Computed values

monoclinic O2Zr, calcium replacing zirconium adjacent to tantalum replacing zirconium (Ca_{Zr}–Ta_{Zr}), charge -2, spin 1/2, about C1 symmetry, nucleus: Zr with 7 O at 1.98 to 2.34 Å, 3.9 Å from the atom with the most spin by PBEsol on HSE06 geometries (remark: hardly checked against measurements for such a metal; the isotropic part is numerically unsure by about 3 MHz; the isotropic part lacks core polarization) → isotropic component of the ⁹¹Zr hyperfine tensor 9.37 MHz